a rearranged form of bare monoclinic HfO2(001), after adsorbing 11.4 HBr per nm², 1.05 nm² cell
functional: r2SCAN+rVV10
remark: a rebuilt layer, which a real surface needn't reach; from a provisional projection
bond-averaged Br-Hf ICOHP for added Br atoms with Hf coordination number 1: -4.41 eV
mean ICOBI per Br–Hf bond, added Br with 1 Hf neighbours: 0.83

the reactant complex of the gas-phase ligand exchange WOF4 + SiH3N(CH3)2 → WO(N(CH3)2)F3 + SiH3F, singlet
functional: ωB97X-D3(BJ)
entropy minus the summed entropies of the isolated reactants, all at 1 bar and 298 K: -189.8 J/(mol K)
Hirshfeld charge of the first reactant fragment: -0.15 e

α-cristobalite SiO₂(101) surface with a coverage of 4.9 Cl/nm², etch step (*O)3SiCl + H2O(g) → (*O)2SiCl(OH) + *OH (H2O breaking the Si-O back bond), 1.63 nm² cell
functional: HSE06-D3(BJ)//r2SCAN+rVV10 with a ωB97M-V cluster correction
remark: not checked against measurements
E_ads of the reactant (negative if bound): -0.19 eV
reaction energy ΔEr (product relative to isolated reactants): -0.02 eV

fluorinated α-Al₂O₃(0001) with 10.2 F/nm², reaction Al* + 3 F* + 2 CH3SH(g) → Al vacancy + AlF(SCH3)2(g) + 2 HF(g) at a top Al atom (originally bonded to 3 F and 3 O), in a rebuilt form of the surface, 1.37 nm² cell
functional: RPBE//r2SCAN+rVV10
remark: r2SCAN+rVV10 missed its lab check on which materials etch; the surface has many rebuilt forms, and lower ones may exist
overall energy of reaction per atom etched: 4.22 eV

clean rhodium (111) surface, ordered monolayer of the phosphonic acid C6H7O3P (R-PO(OH)2 → RPO3* + H2, R = phenyl), 3.22 molecules per nm², 1 per cell
functional: rev-vdW-DF2
remark: this kind of calculation missed its lab check; such changes were mostly too negative
work function shift ΔΦ on coating: -1.14 eV

diamond (carbon), Ge–S complex (GeC–SC), charge -1, spin 1/2, about Cs symmetry, nucleus: S with 3 C at 1.71 to 1.97 Å and 1 Ge at 1.98 Å, part of the defect, 1.97 Å from the atom with the most spin
functional: r2SCAN on HSE06 geometries
³³S NQCC: -18.0 MHz
site spin magnetisation (Voronoi-cell integration): 0.256 electrons

CH₃CH(CH₃)OH* → CH₃C(CH₃)OH* + H* on Mo(110) already carrying 10.7 × 10¹⁴ F adatoms/cm², 1.12 nm² cell
functional: optB88-vdW//rev-vdW-DF2
remark: the same calculation in rev-vdW-DF2 missed its lab check on clean surfaces' barriers; the layer has a lower arrangement that the search missed; the barrier may be too high, as the path starts above the reactants' lowest state; the barrier may be too low, as DFT didn't follow the whole path
activation energy from the adsorbed reactant: 1.66 eV

reaction WBr₅(g) + 5/2 CH₃OH(g) → W(s) + 5/2 HCHO(g) + 5 HBr(g), per W atom deposited
functional: ωB97M(2) with measured sublimation enthalpies
remark: the same calculation in ωB97M-V missed its lab check
ΔH_298K for the reaction: 3.12 eV

hexagonal La2O3 [P-3m1], Zr on La's site next to interstitial H, in its lowest form at each charge
functional: DFT (r2SCAN)
remark: not checked against measurements
ε(2+/0) − Ev: 2.60 eV
dε(+2/0)/dP, referenced to the VBM: -5 meV/GPa
pressure dependence of the (+2/0) level depth below EC, d(EC − ET)/dP: 7 meV/GPa

wurtzite AlN [P63mc], Be on Al's site next to C on N's site, in its lowest form at each charge
functional: hybrid DFT (HSE06)
remark: the pair may not be bound; not checked against measurements
trace of the relaxation volume tensor for q = -2, EF at the VBM: 1.0 Å³
ΔV_rel (q = -2, EF = EC): -13.0 Å³
slope of defect formation energy vs. (001) biaxial tensile strain, charge state -2, Fermi level at VBM: -256 meV/%
rate of change of the formation energy with uniaxial-stress tensile strain along [100], q = -2, Fermi energy at the valence band edge, lowest value over orientations: -92 meV/%
upper limit over orientations of the formation energy vs. tensile strain slope, uniaxial stress along [100], charge -2, Fermi energy at the valence band edge: -89 meV/%

oxygen interstitial close to the amorphous HfO₂/amorphous In₂O₃ interface, 2.5 Å into the amorphous HfO2 from interface 1, bonded to 2 Hf + 1 O at charge +2, bonded to 3 Hf at charge -2
functional: hybrid DFT (HSE06)
remark: one site in one model; the defect moves or rebonds away from this site
net spin polarization N↑ − N↓ in charge state -1: 1 μ_B
O–Hf bond length, the shortest bond of the O atom, in charge state -1: 1.938 angstrom
IAO partial charge on O (charge state -1): -0.74 e
largest Hirshfeld-projected spin on any one atom, an O atom, charge state -1: 0.61 μ_B

cleavage of Si-C in SiF₃-C₂H₅(aq) under acid hydrolysis by H₃O⁺, cluster model of an as-deposited or plasma-exposed low-k dielectric film, 3 further explicit waters, etchant at 1 mol/L, associative path
functional: ωB97M-V/SMD//B3LYP-D4
remark: this method missed its lab check; probably too high, as the hydronium must stay beside the bond
reactant complex (RC) electronic energy relative to infinitely separated reactants: -19.8 kJ mol⁻¹
electronic energy of the Si–O bond-forming first transition state with respect to the separated reactants: -3.5 kJ mol⁻¹
electronic energy of the intermediate adduct with respect to the isolated reactants: -5.9 kJ mol⁻¹
electronic energy of the second transition state relative to the separated reactants (Si-O forms, Si-C breaks and 3 H transfers): 117.0 kJ/mol
product complex (PC) electronic energy relative to infinitely separated reactants: -91.9 kJ mol⁻¹

wurtzite gallium nitride, Ag incorporated on the Ga sublattice (AgGa), charge 0, spin 1, about Cs symmetry, nucleus: N with 3 Ga at 1.93 to 1.95 Å and 1 Ag at 2.18 Å, with the most spin, mean of 2 alike
functional: PBEsol on HSE06 geometries
isotropic part of the nitrogen-14 hyperfine tensor: 10.3 MHz
dipolar hyperfine coupling T of ¹⁴N (A∥ = A_iso + 2T): 8.36 MHz
¹⁴N quadrupole coupling constant e²qQ/h: 1.76 MHz
site spin magnetisation (Voronoi-cell integration): 0.373 electrons

bare cubic TaN(100), distorted, N atom (bonded to 2 C and Zr, and to Ta of the surface; N-C 1.47 Å, N-Zr 2.19 Å, N-surface Ta 2.31 Å) of intact adsorbed ZrCp(NMe2)3, coverage 0.65 per nm²
functional: r2SCAN ΔSCF on r2SCAN+rVV10 geometries
remark: its lab check passed, but had no case like this; the thin slab distorts; the surface is metastable, as it has a lower form; the slab is probably too thin, so it may be 0.4 eV off
N 1s binding energy (referenced to the Fermi level, calibrated to one measured line): 399.65 eV
N 1s relative binding energy (substrate line set to zero): 1.23 eV
initial-state N 1s chemical shift referenced to the substrate signal: 0.22 eV
final-state (screening) contribution to the N 1s binding energy shift from the substrate line: 1.01 eV

amorphous phase of In-Ga-Zn-O with 1:3:2 cation stoichiometry, O atom (bonded to 2 Ga and 1 Zn; 3.07 Å from the defect) at an O vacancy holding two H (charge 0; as two H on metals; the missing O was bonded to 1 Ga and 3 Zn; nearest metals Zn at 1.7 Å, Zn at 2.0 Å, Ga at 2.3 Å, Zn at 2.9 Å and Ga at 3.2 Å)
functional: LAK on r2SCAN geometries
remark: such values missed their lab check; a learned potential made the glass
¹⁷O QCC (C_Q): 6.02 MHz

bare (0001) face of beta-Si₃N₄, surface N atom (bonded to 2 Si, and to Al of the adsorbate; 0.4 Å below the adsorbate-free surface's top heavy atom; one of 3 alike) beside reacted AlMe2(OiPr) (split into Al (on N), 2 × CH3 (on Si) and C3H7O (on Si)), coverage 0.67 per nm²
functional: r2SCAN ΔSCF on r2SCAN+rVV10 geometries
remark: its lab check passed, but had no case like this; the surface is metastable, as it has a lower form; other products may be lower
N 1s core ionization energy (relative to the vacuum level of the surface with no adsorbate, calibrated using one experimental peak): 402.40 eV
N 1s relative binding energy (substrate line set to zero): -0.24 eV
initial-state N 1s chemical shift referenced to the substrate signal: -0.23 eV
final-state (screening) contribution to the N 1s binding energy shift from the substrate line: -0.01 eV

(2×1) Si₀.₅Ge₀.₅(100) with one chlorine atom chemisorbed on each atom of the surface dimers, etch step (*GeCl)(*Si)2SiCl + HCl(g) → (*GeCl)(*Si)SiCl2 + *SiH (HCl breaking the Si-Si back bond), at the Si that starts bonded to Cl at 2.05, Si at 2.34, Si at 2.36 and Ge at 2.47 Å, whose 2.36 Å bond breaks, 1.22 nm² cell
functional: RPBE//r2SCAN+rVV10
remark: not checked against measurements; one random arrangement of the alloy
E_ads of the reactant (negative if bound): 0.06 eV
reaction energy ΔEr (product relative to isolated reactants): 0.72 eV

amorphous phase of In-Ga-Zn-O with 5:1:3 cation stoichiometry, O atom (bonded to 2 In and 1 Ga; 2.45 Å from the defect) at an O vacancy holding two H (charge 0; as two H on metals; the missing O was bonded to 2 In, 1 Ga and 1 Zn; nearest metals Zn at 2.1 Å, Ga at 2.1 Å, In at 2.2 Å, In at 2.3 Å and In at 3.4 Å)
functional: HSE06 on r2SCAN geometries
remark: such values missed their lab check; a learned potential made the glass
¹⁷O QCC (C_Q): 4.82 MHz

diffusion of the interstitial C along the Σ3 (112)[1-10] symmetric tilt grain boundary in CsCl-type RhAl
functional: DFT (PBEsol)
remark: not checked against measurements
segregation energy referenced to the identical defect in bulk RhAl (negative values favor segregation): -1.91 eV

reaction SiCl₃OC(CH₃)(CHC(CH₃)(O))* → acac* + SiCl₃* on Sc/Si-terminated ScSi(010) (axes c < a < b), acac: acetylacetonate
functional: rev-vdW-DF2
remark: this method missed its lab check; a lower, chelated state may have been missed; the path may rise further; it probably has a faster way to split; only an estimate, as no saddle converged
activation energy from the adsorbed reactant: 0.05 eV

cleavage of the Ge–O bond by HF in water for the Ge(OH)₃-OGe(OH)₃ cluster model of GeO₂, 6 further explicit waters, etchant at 1 mol/L, associative path
functional: ωB97M-V/SMD//B3LYP-D4
remark: this method missed its lab check
in vacuo electronic energy contribution to the free energy of activation at 25 °C: -81.0 kJ mol⁻¹
solvation part of ΔG_act (continuum model, T = 25 °C): 18.9 kJ mol⁻¹
zero-point component ΔE_ZPE of the Gibbs activation energy at 25 °C: 15.9 kJ mol⁻¹
thermal enthalpy contribution to ΔG‡ at 25 °C: -6.2 kJ mol⁻¹
−TΔS contribution to ΔG‡ at 25 °C: 72.3 kJ mol⁻¹

bond scission in adsorbed CH₃CH(CH₃)NCHCH yielding CH₃CH(CH₂)NCHCH* + H* on the Ni/Si termination of NiSi(010) (Miller indices for b < a < c)
functional: rev-vdW-DF2
remark: not checked against measurements
energy change of the surface reaction, each species adsorbed on its own: -0.49 eV

4H-silicon carbide [P6₃mc, No. 186], B–Si complex (BC–SiC), 4H polytype, charge -1, on the C site with 4 Si at 1.89 Å
functional: DFT (r2SCAN)
remark: such values missed their lab check
initial-state C 1s core-level binding energy shift relative to the pristine crystal for an atom 3.4 Å from the defect center: -0.42 eV
initial-state C 1s core-level binding energy shift relative to the pristine crystal for an atom 3.5 Å from the defect center: -0.43 eV
initial-state C 1s core-level binding-energy shift relative to the perfect crystal, averaged over 4 atoms 4.1 Å from the defect center: -0.46 eV
initial-state C 1s core-level binding energy shift relative to the pristine crystal for an atom 4.6 Å from the defect center: -0.55 eV

ZnInGaO4 [R3m], interstitial F, ordered model, charge -1
functional: PBEsol (partly with r2SCAN force constants) + T-matrix
remark: not checked against measurements; the defect's scattering is probably a little low; a charged defect's resonance can depend on the cell's size; the real, disordered material conducts heat much less well
lowest phonon resonance frequency (sharp or broad resonance) in the scattering phase shifts: 4.0 THz